{"compound": "rubidium lithium rhodium hydride Rb₂LiRhH₆", "space_group": "P-3m1, trigonal", "method": "HSE", "calculated minimum direct energy gap [eV]": 4.68, "calculated E_g (with SOC) [eV]": 4.59}
{"compound": "Ca-Rh-Sn compound Ca₂Rh₂Sn", "space_group": "Immm, orthorhombic", "method": "r²SCAN", "Fermi-level DOS projected onto Ca 3d orbitals (per eV per Ca atom)": 0.27, "Fermi-level DOS projected onto Rh 4d orbitals (per eV per Rh atom)": 0.68, "Fermi-level DOS projected onto Sn 5s orbitals (per eV per Sn atom)": 0.058, "Fermi-level DOS projected onto Sn 5p orbitals (per eV per Sn atom)": 0.76}
{"compound": "CsPb(BF₄)Br₂", "space_group": "P-4m2, tetragonal", "method": "r2SCAN+rVV10", "effective mass of electrons [m0]": 0.80}
{"compound": "rubidium silver plutonium selenide RbAgPuSe₃", "space_group": "Cmcm, orthorhombic", "method": "r2SCAN+rVV10", "energy above the convex hull [meV/atom]": 0.0, "cohesive energy [eV per atom]": 3.94, "density [g/cm3]": 6.62, "E_form (SOC) [eV per atom]": -1.315}
{"compound": "Hf-Ni-Cu-Al compound HfNiCuAl", "space_group": "P-3m1, trigonal", "method": "r²SCAN", "mean atomic volume [Å³/atom]": 14.6}
{"compound": "MgHfPt", "space_group": "Pnma", "method": "r²SCAN", "mean atomic volume [Å³/atom]": 18.8}
{"compound": "V-Ru-Zn compound V₅Ru₆Zn", "space_group": "Cmmm, orthorhombic", "method": "r²SCAN", "Bader partial charge averaged over V sites [e]": 1.14, "Bader partial charge averaged over Ru sites [e]": -0.99, "Bader partial charge averaged over Zn sites [e]": 0.23}
{"compound": "CaAgAu2Al2", "space_group": "P-3m1", "method": "r²SCAN", "wavelength at the reflectance minimum [nm]": 400, "reflectance at the local minimum of the reflection spectrum [%]": 49}